First-principles data

SrPbO₂ (Pmc2₁, #26)
functional: DFT (LDA)
remark: doubtful: it includes the strain energy of another functional's geometry
ΔH_mix relative to PbO (Pbcm) and SrO (Pbcm): 10.97 meV atom⁻¹

SrPb₃O₄ (Pm, #6)
functional: DFT-HSE06
remark: doubtful: it includes the strain energy of another functional's geometry
ΔH_mix relative to PbO (Pbcm) and SrO (Pbcm): 30.44 meV atom⁻¹